Relaxed structures from a DFT study of these cases:
- a Si dangling bond (backed by three O) with added SH near the interface of nitrided SiO2 on Si(001)
- a Si dangling bond (backed by three O) near the interface of nitrided SiO2 on Si(001)

They can include metastable forms and reference structures, such as a clean host or a free molecule. Learned potentials proposed many of the starting structures, and made any amorphous part.

A periodic cell (H5N9O79SSi169), relaxed in r2SCAN:
263
Lattice="12.1738 0 0 0 12.1738 0 0.1774 0.0424 29.7856" pbc="T T T"
O 0.721 5.775 0.137
O 4.863 9.855 0.209
Si 1.586 0.282 0.347
O 7.197 2.592 0.302
Si 10.676 11.695 0.319
Si 4.01 5.372 0.548
Si 8.75 3.036 0.557
O 1.259 3.408 0.633
Si 6.375 10.347 0.615
Si 5.768 1.911 0.671
Si 8.504 6.988 0.729
Si 10.804 7.955 0.733
Si 3.419 9.257 0.728
Si 0.078 6.337 1.584
Si 9.772 1.24 1.724
Si 1.394 2.204 1.735
Si 4.843 3.662 1.904
Si 8.618 4.958 1.887
Si 3.757 7.275 1.888
Si 7.354 8.631 1.914
Si 10.901 9.931 1.929
Si 2.389 10.922 1.943
Si 6.107 0.029 1.994
Si 11.629 1.832 3.093
Si 10.554 5.441 3.103
Si 1.842 6.747 3.139
Si 8.015 0.614 3.225
Si 3.064 2.965 3.245
Si 6.733 4.326 3.194
Si 5.557 7.909 3.249
Si 9.12 9.297 3.307
Si 0.597 10.322 3.287
Si 4.226 11.629 3.274
Si 7.37 2.478 4.533
Si 11.048 3.643 4.523
Si 2.426 4.875 4.494
Si 9.845 7.328 4.464
Si 0.032 0.044 4.553
Si 6.145 6.1 4.607
Si 1.246 8.503 4.597
Si 4.886 9.758 4.564
Si 3.692 1.235 4.674
Si 8.543 11.045 4.699
Si 5.562 1.858 5.943
Si 9.199 3.08 5.892
Si 0.654 4.274 5.915
Si 4.265 5.484 5.886
Si 8.016 6.72 5.882
Si 11.594 7.919 5.929
Si 3.082 9.134 5.932
Si 1.836 0.631 5.963
Si 6.691 10.386 5.96
Si 10.418 11.618 5.971
Si 6.12 0.031 7.319
Si 9.795 1.273 7.294
Si 1.258 2.475 7.301
Si 4.91 3.687 7.278
Si 8.595 4.907 7.269
Si 12.213 6.1 7.281
Si 3.687 7.301 7.278
Si 7.362 8.536 7.262
Si 11.011 9.756 7.293
Si 2.464 10.959 7.288
Si 7.972 0.632 8.641
Si 6.745 4.311 8.624
Si 1.864 6.709 8.649
Si 5.529 7.914 8.623
Si 9.173 9.154 8.639
Si 4.284 11.585 8.65
Si 11.612 1.874 8.66
Si 3.088 3.076 8.651
Si 10.402 5.517 8.651
Si 0.662 10.341 8.66
Si 12.228 0.017 9.98
Si 3.671 1.238 9.994
Si 7.36 2.47 9.967
Si 11.026 3.709 10.008
Si 2.502 4.907 10.026
Si 6.144 6.122 10.022
Si 9.781 7.338 10.02
Si 1.256 8.517 10.034
Si 4.893 9.737 9.987
Si 8.569 10.973 10
Si 5.518 1.859 11.297
Si 9.188 3.098 11.322
Si 6.722 10.348 11.33
Si 10.417 11.574 11.334
Si 1.861 0.611 11.366
Si 0.678 4.293 11.38
Si 4.321 5.545 11.405
Si 7.966 6.723 11.396
Si 11.596 7.936 11.403
Si 3.08 9.13 11.392
Si 9.838 1.266 12.619
Si 6.071 12.188 12.628
Si 1.306 2.452 12.713
Si 4.976 3.68 12.679
Si 8.583 4.877 12.742
Si 7.333 8.556 12.741
Si 2.417 10.946 12.745
Si 12.216 6.1 12.752
Si 3.707 7.361 12.826
Si 10.995 9.783 12.758
Si 7.952 0.67 13.837
Si 11.65 1.822 14.041
Si 3.181 3.061 14.021
Si 4.261 11.564 14.035
Si 6.764 4.257 14.104
Si 10.415 5.423 14.118
Si 1.827 6.737 14.145
Si 9.155 9.187 14.088
Si 5.563 7.981 14.195
Si 0.61 10.362 14.192
Si 7.404 2.367 15.347
Si 8.521 11.141 15.283
Si 3.752 1.233 15.383
Si 2.519 4.848 15.373
Si 9.786 7.295 15.364
Si 12.197 0.059 15.531
Si 11.044 3.578 15.487
Si 6.16 6.048 15.493
Si 4.951 9.887 15.544
Si 1.185 8.53 15.592
Si 5.755 1.289 16.614
Si 9.361 2.424 16.654
Si 0.877 3.873 16.716
Si 4.169 5.826 16.729
Si 7.934 6.968 16.716
Si 6.612 11.23 16.67
Si 10.109 12.194 16.66
Si 1.874 0.922 16.759
Si 3.185 8.898 16.81
Si 11.383 8.069 16.867
H 10.803 9.44 16.941
O 3.707 7.364 17.035
O 7.243 8.482 16.994
O 1.391 2.411 17.289
H 5.587 1.843 17.985
O 0.715 4.886 17.981
O 2.356 12.177 18.039
O 9.013 3.221 18.092
O 4.235 5.168 18.226
N 9.954 11.353 18.201
N 7.175 10.804 18.328
O 0.432 10.528 18.356
Si 7.039 9.1 18.496
N 3.011 9.498 18.454
Si 1.966 10.812 18.836
Si 8.422 6.691 19.017
O 5.57 8.724 19.021
Si 8.468 11.662 19.061
Si 11.209 7.476 19.216
Si 11.204 10.613 19.162
O 8.196 1.091 19.276
O 8.14 8.288 19.384
Si 8.379 2.697 19.492
O 7.156 5.847 19.549
Si 0.845 5.233 19.554
Si 4.077 8.74 19.611
Si 3.815 5.594 19.74
N 9.96 6.221 19.688
O 0.442 6.806 19.721
O 6.904 3.287 19.877
O 3.712 7.196 19.951
N 10.994 9.049 19.986
O 2.347 4.982 20.089
O 11.889 4.365 20.325
O 11.313 11.746 20.347
O 1.959 11.006 20.444
Si 6.555 4.732 20.542
O 8.756 11.109 20.562
Si 10.363 4.808 20.72
O 4.958 4.932 20.685
N 9.39 3.306 20.778
O 4.062 9.617 20.98
Si 10.06 11.678 21.377
Si 10.725 9.055 21.709
Si 2.918 10.542 21.669
O 7.355 4.983 21.935
O 9.687 0.87 22.05
O 9.293 8.346 22.01
Si 9.301 2.405 22.288
O 10.465 5.299 22.291
O 3.485 11.909 22.326
O 10.507 10.525 22.39
O 12.025 8.496 22.506
O 2.186 9.63 22.78
O 5.864 0.563 23.083
O 7.859 2.328 23.074
O 10.48 2.912 23.252
Si 7.069 5.682 23.363
O 7.355 7.286 23.374
O 0.488 4.401 23.535
Si 11.047 4.395 23.523
O 5.484 5.482 23.497
Si 8.586 8.338 23.476
Si 4.327 0.331 23.559
Si 0.896 9.107 23.598
Si 6.984 1.306 24.002
O 2.934 5.321 24.049
O 8.211 9.794 24.116
O 3.847 1.779 24.153
O 7.886 4.936 24.548
O 0.365 10.369 24.451
O 7.924 0.182 24.636
Si 1.603 4.633 24.674
Si 4.419 5.461 24.681
S 10.038 7.515 24.709
O 1.228 7.957 24.686
O 4.214 11.411 24.747
O 10.467 4.783 24.978
O 10.25 11.384 25.047
H 10.389 8.747 25.08
Si 8.671 11.021 25.106
O 6.164 2.017 25.242
Si 4.599 2.479 25.445
O 1.915 3.289 25.514
O 4.639 4.102 25.536
O 4.672 6.819 25.528
Si 9.014 4.616 25.682
Si 11.662 10.926 25.674
O 1.03 5.601 25.798
O 5.49 9.431 25.861
Si 0.965 7.159 26.073
Si 4.436 10.649 26.135
O 8.917 3.107 26.273
Si 5.458 7.906 26.453
O 0.318 12.064 26.453
O 6.961 7.43 26.725
O 3.082 9.931 26.688
O 8.353 10.695 26.662
O 11.71 7.289 26.784
O 11.341 9.81 26.791
N 3.748 2.04 26.899
O 8.85 5.628 26.919
Si 2.264 2.932 27.06
O 2.062 7.561 27.167
O 4.871 11.753 27.259
O 10.75 1.47 27.436
Si 8.279 6.994 27.547
Si 9.333 2.223 27.58
O 9.378 8.18 27.605
Si 10.963 8.465 27.57
Si 12.202 0.845 27.736
O 1.109 2.026 27.699
Si 3.063 8.667 27.718
H 7.231 1.255 27.793
O 4.556 8.017 27.799
N 8.203 0.976 27.856
Si 4.192 0.842 28.045
O 2.298 4.244 28.039
Si 8.436 11.474 28.094
O 9.513 3.266 28.827
O 2.916 0.399 28.946
O 9.87 11.266 28.861
O 5.313 1.482 29.02
O 7.3 10.771 29.006
O 7.898 6.724 29.089
O 11.538 8.512 29.057
H 5.088 5.616 29.169
O 2.636 9.111 29.197
N 0.181 0.102 29.32
Si 2.06 4.701 29.597

A periodic cell (H5N9O79SSi169), relaxed in r2SCAN:
263
Lattice="12.1738 0 0 0 12.1738 0 0.1774 0.0424 29.7856" pbc="T T T"
O 0.715 5.768 0.144
O 4.858 9.85 0.207
Si 1.578 0.279 0.346
O 7.194 2.59 0.311
Si 10.67 11.691 0.314
Si 8.746 3.032 0.563
O 1.245 3.402 0.641
Si 4.001 5.365 0.55
Si 6.369 10.347 0.614
Si 5.763 1.909 0.677
Si 3.411 9.262 0.731
Si 8.502 6.972 0.775
Si 10.796 7.939 0.75
Si 0.077 6.326 1.594
Si 9.769 1.235 1.727
Si 1.387 2.196 1.74
Si 4.838 3.659 1.91
Si 8.618 4.94 1.915
Si 3.749 7.274 1.884
Si 7.346 8.633 1.923
Si 10.897 9.927 1.925
Si 6.101 0.026 1.998
Si 2.386 10.926 1.95
Si 11.623 1.827 3.099
Si 10.558 5.431 3.118
Si 1.84 6.744 3.144
Si 8.01 0.61 3.228
Si 3.058 2.961 3.249
Si 6.725 4.319 3.208
Si 5.547 7.908 3.251
Si 9.119 9.296 3.31
Si 0.592 10.32 3.288
Si 4.222 11.63 3.281
Si 7.365 2.471 4.541
Si 11.048 3.634 4.535
Si 2.423 4.872 4.499
Si 9.843 7.325 4.468
Si 0.027 0.039 4.558
Si 6.139 6.1 4.612
Si 1.242 8.501 4.599
Si 4.88 9.757 4.568
Si 3.689 1.235 4.681
Si 8.541 11.043 4.703
Si 9.194 3.077 5.899
Si 0.653 4.272 5.923
Si 4.261 5.482 5.891
Si 8.012 6.72 5.885
Si 11.591 7.918 5.933
Si 3.076 9.133 5.936
Si 1.832 0.629 5.967
Si 5.557 1.856 5.951
Si 6.688 10.384 5.963
Si 10.414 11.617 5.977
Si 6.116 0.028 7.324
Si 9.791 1.272 7.301
Si 1.256 2.473 7.307
Si 4.907 3.686 7.283
Si 8.591 4.906 7.273
Si 12.21 6.099 7.285
Si 3.683 7.3 7.282
Si 7.358 8.535 7.265
Si 11.008 9.755 7.297
Si 2.46 10.958 7.293
Si 7.968 0.63 8.646
Si 6.742 4.311 8.628
Si 5.525 7.914 8.626
Si 9.169 9.154 8.643
Si 11.609 1.874 8.664
Si 3.086 3.076 8.656
Si 10.399 5.518 8.655
Si 1.861 6.71 8.653
Si 0.658 10.342 8.664
Si 4.28 11.584 8.654
Si 12.225 0.019 9.984
Si 3.669 1.238 9.997
Si 7.357 2.47 9.971
Si 11.023 3.71 10.011
Si 2.499 4.908 10.03
Si 6.141 6.123 10.025
Si 9.778 7.339 10.024
Si 1.253 8.518 10.038
Si 4.89 9.737 9.991
Si 8.566 10.973 10.004
Si 5.515 1.861 11.3
Si 9.185 3.1 11.325
Si 6.718 10.35 11.333
Si 10.414 11.576 11.337
Si 1.858 0.613 11.369
Si 0.675 4.295 11.383
Si 4.318 5.547 11.408
Si 7.963 6.725 11.399
Si 11.593 7.939 11.406
Si 3.076 9.131 11.396
Si 6.068 0.017 12.631
Si 9.836 1.269 12.622
Si 1.304 2.455 12.716
Si 4.973 3.682 12.682
Si 8.58 4.879 12.744
Si 7.33 8.559 12.744
Si 2.414 10.948 12.747
Si 12.214 6.103 12.755
Si 3.705 7.363 12.829
Si 10.993 9.787 12.76
Si 7.948 0.675 13.838
Si 11.648 1.826 14.044
Si 3.178 3.064 14.024
Si 4.258 11.567 14.038
Si 6.761 4.261 14.107
Si 10.412 5.427 14.12
Si 1.825 6.74 14.147
Si 9.151 9.192 14.089
Si 5.56 7.985 14.198
Si 0.608 10.367 14.195
Si 7.402 2.372 15.349
Si 8.518 11.146 15.283
Si 3.749 1.237 15.386
Si 2.517 4.851 15.375
Si 9.783 7.3 15.363
Si 12.196 0.064 15.534
Si 11.042 3.583 15.488
Si 6.159 6.053 15.496
Si 4.949 9.891 15.547
Si 1.184 8.534 15.592
Si 5.752 1.295 16.616
Si 10.105 0.03 16.657
Si 9.357 2.432 16.656
Si 0.875 3.877 16.718
Si 4.168 5.83 16.731
Si 7.932 6.976 16.717
Si 6.61 11.237 16.672
Si 1.873 0.927 16.765
Si 3.183 8.902 16.813
Si 11.381 8.075 16.863
H 10.802 9.446 16.941
O 3.705 7.368 17.037
O 7.239 8.489 16.996
O 1.388 2.416 17.292
H 5.585 1.848 17.987
O 0.713 4.891 17.982
O 2.356 12.184 18.045
O 9.011 3.231 18.093
O 4.235 5.17 18.227
N 9.95 11.364 18.198
O 0.431 10.539 18.349
N 7.173 10.813 18.329
Si 7.035 9.109 18.498
N 3.008 9.503 18.455
Si 1.964 10.817 18.839
Si 8.421 6.701 19.017
O 5.568 8.735 19.026
Si 8.465 11.674 19.061
Si 11.209 7.482 19.21
Si 11.202 10.624 19.154
O 8.194 1.103 19.277
O 8.138 8.297 19.384
Si 8.378 2.71 19.495
O 7.153 5.857 19.543
Si 0.844 5.24 19.554
Si 4.073 8.745 19.614
Si 3.814 5.598 19.741
N 9.96 6.231 19.689
O 0.442 6.814 19.716
O 6.904 3.3 19.885
O 3.71 7.2 19.948
N 10.991 9.059 19.971
O 2.346 4.987 20.089
O 11.888 4.375 20.326
O 11.314 11.756 20.34
O 1.951 11.003 20.448
Si 6.556 4.747 20.546
O 8.755 11.124 20.562
Si 10.364 4.819 20.724
O 4.958 4.942 20.689
N 9.39 3.318 20.781
O 4.052 9.614 20.987
Si 10.063 11.691 21.374
Si 10.719 9.065 21.69
Si 2.902 10.531 21.677
O 7.359 5.014 21.934
O 9.7 0.883 22.05
O 9.286 8.348 21.986
Si 9.299 2.415 22.29
O 10.472 5.313 22.294
O 3.471 11.894 22.34
O 10.505 10.53 22.379
O 12.01 8.481 22.485
O 2.163 9.611 22.776
O 5.857 0.561 23.077
O 7.851 2.329 23.063
O 10.467 2.93 23.261
Si 7.073 5.707 23.366
O 7.343 7.315 23.392
Si 8.576 8.371 23.45
O 0.484 4.416 23.544
Si 11.043 4.41 23.533
O 5.489 5.498 23.503
Si 4.324 0.321 23.562
Si 0.869 9.091 23.596
Si 6.979 1.306 23.995
O 2.933 5.315 24.043
O 8.148 9.805 24.108
O 3.84 1.767 24.156
O 7.886 4.94 24.542
O 0.358 10.355 24.453
O 7.923 0.189 24.633
S 10.145 7.655 24.579
Si 1.605 4.636 24.68
Si 4.417 5.457 24.679
O 1.196 7.929 24.675
O 4.231 11.402 24.753
O 10.48 4.79 24.996
O 10.231 11.364 25.041
Si 8.654 11.015 25.098
O 6.16 2.014 25.237
Si 4.595 2.473 25.443
O 1.914 3.285 25.511
O 4.637 4.096 25.53
O 4.654 6.808 25.543
Si 9.017 4.631 25.673
H 9.477 7.922 25.7
Si 11.632 10.882 25.671
O 1.053 5.598 25.821
O 5.475 9.417 25.894
Si 0.92 7.155 26.074
Si 4.431 10.648 26.148
O 8.91 3.128 26.282
Si 5.418 7.893 26.482
O 0.28 12.033 26.452
O 3.065 9.948 26.695
O 8.333 10.693 26.658
O 11.649 7.244 26.771
O 6.917 7.415 26.792
O 11.328 9.784 26.809
N 3.747 2.036 26.9
O 8.846 5.664 26.895
Si 2.258 2.92 27.057
O 1.976 7.615 27.186
O 4.87 11.751 27.27
O 10.745 1.481 27.44
Si 9.329 2.233 27.579
Si 8.236 6.969 27.6
O 9.34 8.165 27.603
Si 10.943 8.439 27.571
Si 12.19 0.828 27.724
O 1.108 2 27.68
Si 3.015 8.689 27.726
N 8.198 0.982 27.848
H 7.226 1.26 27.771
O 4.492 8.001 27.81
Si 4.189 0.843 28.05
O 2.285 4.226 28.046
Si 8.427 11.478 28.087
O 9.503 3.272 28.832
O 9.861 11.269 28.855
O 2.913 0.4 28.952
O 5.308 1.485 29.026
O 7.295 10.776 29.007
O 7.897 6.68 29.137
O 11.509 8.465 29.058
H 5.078 5.605 29.17
O 2.611 9.14 29.21
N 0.174 0.096 29.317
Si 2.05 4.69 29.601

A periodic cell (H5N9O79SSi169), relaxed in r2SCAN:
263
Lattice="12.1738 0 0 0 12.1738 0 0.1774 0.0424 29.7856" pbc="T T T"
O 0.722 5.762 0.136
O 4.865 9.847 0.206
Si 1.585 0.268 0.342
O 7.2 2.578 0.303
Si 10.677 11.684 0.308
Si 4.01 5.36 0.547
Si 8.751 3.028 0.55
O 1.258 3.395 0.633
Si 6.375 10.344 0.615
Si 5.771 1.899 0.674
Si 8.503 6.978 0.735
Si 10.799 7.939 0.73
Si 3.423 9.246 0.728
Si 0.079 6.326 1.581
Si 9.775 1.231 1.717
Si 1.395 2.189 1.733
Si 4.844 3.651 1.904
Si 8.617 4.946 1.887
Si 3.759 7.264 1.887
Si 7.353 8.625 1.913
Si 10.9 9.919 1.92
Si 2.389 10.911 1.942
Si 6.106 0.02 2
Si 11.629 1.821 3.09
Si 10.555 5.43 3.101
Si 1.842 6.737 3.137
Si 8.019 0.606 3.223
Si 3.064 2.953 3.243
Si 6.734 4.315 3.195
Si 5.558 7.9 3.249
Si 9.123 9.289 3.304
Si 0.596 10.312 3.282
Si 4.224 11.62 3.277
Si 7.372 2.468 4.533
Si 11.049 3.632 4.521
Si 2.427 4.865 4.492
Si 9.846 7.319 4.462
Si 0.032 0.033 4.551
Si 6.147 6.091 4.607
Si 1.247 8.494 4.595
Si 4.886 9.749 4.564
Si 3.693 1.226 4.675
Si 8.546 11.036 4.697
Si 5.563 1.849 5.943
Si 9.201 3.071 5.892
Si 0.655 4.265 5.914
Si 4.267 5.475 5.885
Si 8.019 6.712 5.881
Si 11.595 7.91 5.927
Si 3.082 9.124 5.931
Si 1.836 0.621 5.963
Si 6.694 10.377 5.959
Si 10.42 11.609 5.971
Si 6.122 0.022 7.319
Si 9.797 1.265 7.294
Si 1.259 2.466 7.301
Si 4.912 3.678 7.277
Si 8.598 4.898 7.269
Si 12.215 6.091 7.28
Si 3.689 7.292 7.278
Si 7.364 8.528 7.261
Si 11.013 9.747 7.292
Si 2.466 10.95 7.288
Si 7.974 0.623 8.641
Si 6.748 4.303 8.624
Si 1.866 6.7 8.649
Si 5.531 7.905 8.622
Si 9.175 9.145 8.639
Si 4.286 11.576 8.65
Si 11.614 1.866 8.66
Si 3.09 3.067 8.65
Si 10.405 5.509 8.652
Si 0.664 10.333 8.66
Si 3.674 1.23 9.994
Si 7.363 2.462 9.967
Si 11.028 3.701 10.009
Si 2.505 4.899 10.026
Si 6.147 6.114 10.022
Si 9.784 7.33 10.021
Si 1.258 8.509 10.034
Si 4.896 9.729 9.988
Si 8.572 10.965 10
Si 12.23 12.184 9.98
Si 5.521 1.851 11.297
Si 9.191 3.091 11.322
Si 6.724 10.341 11.331
Si 10.42 11.567 11.334
Si 1.863 0.604 11.366
Si 0.681 4.285 11.381
Si 4.323 5.537 11.406
Si 7.969 6.716 11.396
Si 11.599 7.929 11.404
Si 3.082 9.122 11.393
Si 9.841 1.26 12.621
Si 6.074 12.181 12.63
Si 1.309 2.444 12.714
Si 4.98 3.672 12.68
Si 8.586 4.87 12.743
Si 7.336 8.549 12.742
Si 2.42 10.938 12.746
Si 12.22 6.093 12.753
Si 3.71 7.354 12.827
Si 10.999 9.777 12.758
Si 7.954 0.664 13.839
Si 11.652 1.815 14.043
Si 3.184 3.053 14.022
Si 4.263 11.558 14.037
Si 6.767 4.251 14.106
Si 10.419 5.417 14.119
Si 1.83 6.731 14.146
Si 9.158 9.182 14.088
Si 5.566 7.974 14.196
Si 0.613 10.356 14.194
Si 7.408 2.362 15.35
Si 8.525 11.135 15.285
Si 3.753 1.226 15.386
Si 2.525 4.841 15.372
Si 9.792 7.29 15.363
Si 12.2 0.053 15.534
Si 11.048 3.572 15.488
Si 6.165 6.043 15.496
Si 4.954 9.88 15.545
Si 1.188 8.524 15.594
Si 5.758 1.283 16.616
Si 9.364 2.419 16.658
Si 0.882 3.868 16.715
Si 4.174 5.82 16.73
Si 7.941 6.965 16.715
Si 6.614 11.224 16.671
Si 10.112 12.189 16.662
Si 1.876 0.917 16.765
Si 3.188 8.892 16.812
Si 11.385 8.064 16.87
H 10.804 9.434 16.946
O 3.71 7.358 17.038
O 7.25 8.479 16.997
O 1.393 2.407 17.292
H 5.59 1.835 17.987
O 0.724 4.887 17.977
O 2.353 12.172 18.047
O 9.02 3.217 18.097
O 4.24 5.16 18.227
N 9.956 11.35 18.205
N 7.177 10.8 18.329
O 0.432 10.519 18.363
Si 7.042 9.096 18.499
N 3.014 9.492 18.456
Si 1.967 10.804 18.842
Si 8.426 6.687 19.016
O 5.573 8.72 19.023
Si 8.468 11.66 19.063
Si 11.211 7.471 19.221
Si 11.203 10.608 19.166
O 8.2 1.09 19.282
O 8.143 8.283 19.389
Si 8.384 2.696 19.497
O 7.155 5.841 19.532
Si 0.851 5.228 19.55
Si 4.08 8.734 19.613
Si 3.82 5.588 19.741
N 9.963 6.217 19.697
O 0.444 6.8 19.725
O 6.912 3.287 19.887
O 3.714 7.19 19.949
N 10.99 9.043 19.992
O 2.352 4.976 20.089
O 11.894 4.355 20.315
O 11.313 11.739 20.353
Si 6.563 4.737 20.543
O 1.958 10.991 20.451
O 8.753 11.105 20.564
Si 10.373 4.801 20.72
O 4.965 4.931 20.688
N 9.397 3.304 20.785
O 4.064 9.606 20.984
Si 10.056 11.675 21.38
Si 10.718 9.051 21.713
Si 2.914 10.521 21.676
O 7.373 5.011 21.925
O 9.686 0.868 22.05
O 9.3 8.316 22.033
Si 9.291 2.399 22.291
O 10.502 5.287 22.296
O 3.478 11.886 22.339
O 10.494 10.518 22.392
O 12.009 8.473 22.513
O 2.178 9.591 22.773
O 5.865 0.54 23.09
O 7.84 2.326 23.057
O 10.459 2.899 23.275
Si 7.081 5.697 23.361
O 7.325 7.309 23.376
O 0.505 4.357 23.531
Si 11.065 4.364 23.528
O 5.502 5.46 23.5
Si 8.551 8.37 23.478
Si 4.327 0.312 23.565
Si 0.884 9.093 23.604
H 10.645 7.024 23.847
Si 6.984 1.298 23.999
O 2.949 5.291 24.031
O 8.133 9.815 24.11
O 3.852 1.764 24.155
O 0.378 10.374 24.435
O 7.913 4.944 24.531
O 7.949 0.198 24.633
Si 1.624 4.604 24.667
Si 4.429 5.441 24.677
O 1.188 7.934 24.692
S 10.001 7.71 24.794
O 4.212 11.397 24.756
O 10.502 4.818 24.969
Si 8.659 11.015 25.105
O 10.241 11.342 25.052
O 6.169 2.007 25.242
Si 4.603 2.465 25.447
O 1.93 3.264 25.512
O 4.642 4.088 25.541
O 4.67 6.803 25.522
Si 9.043 4.638 25.667
Si 11.655 10.881 25.668
O 1.055 5.578 25.784
O 5.487 9.413 25.862
Si 0.962 7.13 26.085
Si 4.437 10.633 26.142
O 8.953 3.124 26.254
O 0.294 12.043 26.441
Si 5.454 7.888 26.451
O 6.959 7.412 26.72
O 3.082 9.918 26.694
O 8.328 10.695 26.66
O 11.716 7.215 26.817
O 11.397 9.771 26.799
N 3.758 2.023 26.903
O 8.864 5.633 26.914
Si 2.271 2.91 27.061
O 2.067 7.546 27.164
O 4.878 11.734 27.265
O 10.759 1.478 27.439
Si 8.277 6.988 27.547
Si 10.967 8.431 27.548
Si 9.344 2.233 27.565
O 9.372 8.178 27.57
Si 12.201 0.824 27.723
O 1.12 1.996 27.69
Si 3.064 8.652 27.72
N 8.208 0.986 27.834
H 7.237 1.267 27.765
O 4.556 7.998 27.799
Si 4.199 0.825 28.049
O 2.297 4.223 28.039
Si 8.432 11.483 28.086
O 9.507 3.271 28.82
O 9.87 11.27 28.844
O 2.922 0.382 28.948
O 5.318 1.466 29.025
O 11.513 8.485 29.049
O 7.301 10.789 29.012
O 7.902 6.723 29.09
H 5.089 5.603 29.169
O 2.638 9.093 29.2
N 0.183 0.086 29.313
Si 2.06 4.686 29.596
